Simulation summary

Q: What does r²SCAN give for LuNiGe₃ (No. 65)?
A: The current spin polarization P (majority minus minority) is 0.0 %, the minimum plasma frequency over all directions is 2.60 eV, the maximum directional plasma frequency ωp,max is 5.02 eV, the bulk resistivity times mean free path, ρ0λ is 20.7 10⁻¹⁶ Ω m², the ρλ figure of merit along the optimum axis is 15.3 10⁻¹⁶ Ω m² and the ρλ along the worst axis is 52.4 10⁻¹⁶ Ω m².

Q: What does r2SCAN+rVV10 give for Sb₃S₄Cl (No. 12)?
A: The min. optical phonon freq. (Γ point) is -44 cm-1 and the wavenumber of the highest vibrational mode at the Brillouin zone center with TO–LO splitting is 297 cm-1.

Q: What does r²SCAN give for germanium(II) bromide (No. 58)?
A: The me* is 0.41 mₑ.

Task: estimate the the Bethe-Salpeter equation (on r2SCAN's bands) result for α-lithium metagallate.
Answer: total oscillator strength of the lowest bright exciton 1.07 per nm³, energy of the lowest singlet exciton relative to the lowest triplet 92.2 meV, oscillator strength of the first bright exciton along its strongest polarization direction 3.2 per nm³, lowest singlet exciton binding energy from the Bethe–Salpeter equation 0.502 eV, first bright exciton energy above S1 84 meV and E(first non-dark singlet) − E(S1) 84 meV